Computed values

SnGeTeSe3, isolated sheet | GGA-PBE | formation enthalpy: -0.1 eV atom⁻¹
Hf3VO8 in No. 12 | r²SCAN (remark: doubtful: it includes the strain energy of another functional's geometry) | formation enthalpy: -3.5 eV atom⁻¹
NbSe2 (niobium diselenide) in No. 194, isolated sheet, 1 layer | PBE+D3(BJ) | formation enthalpy: -0.7 eV atom⁻¹
PtNiSiGe in No. 4 | DFT-LDA | formation enthalpy: -0.5 eV atom⁻¹
Sc2GaAlO6 in No. 8 | revTPSS (remark: doubtful: it includes the strain energy of another functional's geometry) | formation enthalpy: -2.9 eV atom⁻¹
CaHBr (calcium hydride bromide) in No. 129, isolated sheet, 1 layer | r2SCAN+D4 (remark: doubtful: it includes the strain energy of another functional's geometry) | formation enthalpy: -1.6 eV atom⁻¹
2H-tungsten ditelluride | GGA-PBE (remark: doubtful: it includes the strain energy of another functional's geometry) | formation enthalpy: 0.0 eV atom⁻¹; vs measured: WTe2 (Pmn21): formation enthalpy -0.131 eV/atom (single crystal, 298.15 K, fluorine combustion calorimetry)
Ti2CO6 in No. 21 | r²SCAN | formation enthalpy: -2.5 eV atom⁻¹
D022 titanium trialuminide in No. 139 | GGA-PBEsol | formation enthalpy: -0.4 eV atom⁻¹; vs measured: formation enthalpy -142.3 kJ/mol (γ)
Zn2GeP2Cl2 in No. 5 | PBE+D3(BJ) | formation enthalpy: -0.3 eV atom⁻¹
MnSe in Fm-3m | r²SCAN (remark: doubtful: it includes the strain energy of another functional's geometry) | formation enthalpy: -0.7 eV atom⁻¹; vs measured: MnSe (cubic, Fm-3m): formation enthalpy -149 kJ/mol (298 K)
W2MoGeSi5 in No. 8 | r2SCAN+SOC (remark: doubtful: it includes the strain energy of another functional's geometry) | formation enthalpy: -0.3 eV atom⁻¹
Hf4AlNbC6 in No. 5 | r²SCAN (remark: doubtful: it includes the strain energy of another functional's geometry) | formation enthalpy: -0.8 eV atom⁻¹
Li4MnFe3As4O16 in No. 6 | GGA-PBE (remark: not the ground state) | formation enthalpy: -1.4 eV atom⁻¹
Bi4Te5S, isolated sheet | PET-MAD-S 1.6+D3(BJ) (machine-learned potential) | formation enthalpy: -0.2 eV atom⁻¹
SnPb2Si3Ge6 in No. 157 | MACE-MPA-0+D3(BJ) (machine-learned potential) | formation enthalpy: 0.2 eV atom⁻¹
HfTiBr6Cl2 in No. 3 | PBE+D3(BJ) | formation enthalpy: -1.6 eV atom⁻¹
Ti2CoNiSi2 in No. 31 | GGA-PBEsol (remark: doubtful: it includes the strain energy of another functional's geometry) | formation enthalpy: -0.9 eV atom⁻¹
TiCr2Mo3N6 in No. 162 | MACE-MPA-0 (machine-learned potential) | formation enthalpy: -0.6 eV atom⁻¹
Ag4Al3GaO4Se4 in No. 160 | SevenNet-0 (machine-learned potential) (remark: doubtful: it includes the strain energy of another functional's geometry) | formation enthalpy: -0.9 eV atom⁻¹
TiBr3Cl in P2 | vdW-DF-cx | formation enthalpy: -1.7 eV atom⁻¹
Zn4Si3GeN8 in No. 1 | PBE+D3(BJ) (remark: doubtful: it includes the strain energy of another functional's geometry) | formation enthalpy: -0.7 eV atom⁻¹
LiTiO2 in No. 141 | GGA-PBEsol (remark: doubtful: it includes the strain energy of another functional's geometry) | formation enthalpy: -2.8 eV atom⁻¹
PtNiGe in No. 119 | GGA-PBEsol (remark: doubtful: it includes the strain energy of another functional's geometry) | formation enthalpy: -0.3 eV atom⁻¹